Simulation summary

We ran DFT-LDA on a two-dimensional structure of Cd2PCl (remark: doubtful: it includes the strain energy of another functional's geometry) and found that its E_f is -0.28 eV per atom.
When a sheet of TaS2 is calculated with DFT-LDA, the DOS within ~0.2 eV of E_F is 0.542 states/eV per atom.
When CuAu-ordered AlGaN2 in P-4m2 (1 + 1 superlattice) is calculated with PET-OMAD-S (machine-learned potential), the atomic volume is 10.9 Å³ per atom.
We ran DFT (PBEsol) on PtCoSi2 in Pmc21, orthorhombic and found that its calculated energy gap is 0.00 eV.
We ran optB86b-vdW on Sc2TaVAl2As2 in Pm, monoclinic (1 + 1 superlattice) and found that its DOS within ~0.4 eV of E_F is 0.470 states/eV per atom.
We ran B3PW91 on Ge4SSeTe2 in Pm, monoclinic and found that its calculated energy gap is 1.25 eV.
When a two-dimensional structure of Sb2SeTe2 (two layers, turned 180°, Se over Te) is calculated with PBE+D3(BJ), the binding energy per unit area between the two layers is 0.236 J m-2.
We ran r²SCAN+D4 on a two-dimensional structure of InGaS2 (remark: doubtful: it includes the strain energy of another functional's geometry) and found that its E_f is -0.70 eV per atom.
When Mg2ZnCdO4 in P-4m2, tetragonal (1 + 1 superlattice) is calculated with DFT (PBEsol), the single-crystal elastic constant C44 is 52.14 GPa, the Hill-averaged Poisson ratio is 0.372, the polycrystalline P-wave velocity is 5.986 km s⁻¹, the polycrystalline transverse sound velocity is 2.698 km s⁻¹ and the Debye temperature from elastic constants is 386.8 K.
We ran MACE-MPA-0 (machine-learned potential) on KLaTiRuO6 in P4mm (1 + 1 superlattice) and found that its atomic volume is 12.5 Å³ per atom.
We ran DFT (PBEsol) on Ga6As4BiSb in Pmn21, orthorhombic (2 + 2 superlattice) and found that its atomic volume is 25.5 Å³ per atom.
When CuTaO3 in R-3c, rhombohedral is calculated with DFT-LDA, the E_f is -2.36 eV per atom.
When TiSnSi2Ge4 in P-42m, tetragonal (1 + 1 superlattice) is calculated with PET-MAD-S 1.6 (machine-learned potential), the E_f is 0.18 eV per atom.
When HfTiN2 in C2/m, monoclinic is calculated with DFT (r2SCAN), the atomic volume is 10.6 Å³ per atom.
When cubic Nb3Sn is calculated with WC (remark: doubtful), the DOS within ~0.4 eV of E_F is 1.096 states/eV per atom.
When CoPd in P-6m2, hexagonal (1 + 1 superlattice) is calculated with DFT (PBEsol), the c-axis resistivity scaling figure of merit (ρ_0λ) is 7.887 10⁻¹⁶ Ω m².